Crystal & Case & Theory & Remark & Result \\
\hline
amorphous InGaZnO$_4$ (a-InGaZnO$_4$) & Ga atom (with a share of the trapped electrons; neighbours O at 1.92, 1.93 and 1.96 Å; nearest metal Zn at 2.49 Å; 1.6 Å from the defect) at an O vacancy holding one H (charge -1; as H on metal; the missing O was bonded to 2 Ga and 1 Zn; nearest metals Ga at 1.6 Å, Zn at 1.6 Å, Ga at 1.9 Å, Zn at 3.6 Å and Ga at 3.8 Å) & LAK on r²SCAN geometries & such values missed their lab check; a learned potential made the glass; metals trap two of the electrons, and in HSE06 such forms are almost never as stable as charge +1; includes a lasting rearrangement of the glass & quadrupole coupling C_Q of ⁷¹Ga 27.5 MHz; field-gradient asymmetry η 0.74 \\
amorphous Ga2O3 & Ga atom (bonded to 4 O; to 5 O without the defect; 3.82 Å from the defect) at an O vacancy (charge +2; the missing O was bonded to 3 Ga; nearest metals Ga at 2.4 Å, Ga at 2.4 Å, Ga at 3.0 Å, Ga at 3.2 Å and Ga at 3.5 Å) & HSE06 on r²SCAN geometries & such values missed their lab check; a learned potential made the glass; includes a lasting rearrangement of the glass & quadrupole coupling C_Q of ⁷¹Ga 18.8 MHz \\
amorphous indium gallium zinc oxide with an atomic ratio of In:Ga:Zn = 1:2:1 & Ga atom (bonded to 4 O at 1.79 to 1.90 Å) (the higher in coupling of 2 such), defect-free, melt-quenched sample 1 & HSE06 on r²SCAN geometries & such values missed their lab check; a learned potential made the glass; the sign means little, as η is near 1 & quadrupole coupling C_Q of ⁷¹Ga 31.8 MHz \\
amorphous indium gallium zinc oxide with an atomic ratio of In:Ga:Zn = 1:3:2 & Ga atom (bonded to 4 O at 1.83 to 1.86 Å) (the lower in coupling of 2 such), defect-free, melt-quenched sample 2 & HSE06 on r²SCAN geometries & such values missed their lab check; a learned potential made the glass & quadrupole coupling C_Q of ⁷¹Ga -6.9 MHz \\